Calculated properties

We ran ωB97M-V//r²SCAN+rVV10 with a CCSD(T) cluster correction on the etch step (*O)SiF3 + H(g) → *O• + SiHF3(g) (H• breaking the last Si-O back bond, from the Si side; once the site has reacted with 2 HF) on amorphous SiO2 with 4.1×10¹⁴ F atoms/cm² (Si site with initial d(Si–F) = 1.56, 1.57, 1.57 Å and d(Si–O) = 1.60 Å, 1.45 nm² supercell) (remark: this method missed its lab check on barriers; one patch of a glass that a learned potential made; one site of one small amorphous model; other bonds change too; semilocal DFT tends to lower or remove radicals' barriers; the surface is metastable, as it has a lower form) and found that its activation energy from the adsorbed state is 2.20 eV, its transition-state energy relative to the separated reactants is 2.21 eV, its reverse barrier from an intermediate is 1.77 eV and its overall barrier height with desorption, max(Ej − Ei) for state j after state i is 2.37 eV.
When the reaction SiCl3* → SiCl2* + Cl* (further dissociation; following Si2Cl6 → SiCl3* + SiCl3*; the grafted Si is bonded to one O of the surface; SiCl3 = trichlorosilyl) on bare monoclinic HfO2(-111) (1.31 nm² cell) is calculated with r²SCAN+rVV10 (remark: not checked against measurements), the forward activation energy is 0.80 eV and the reverse reaction barrier is 0.86 eV.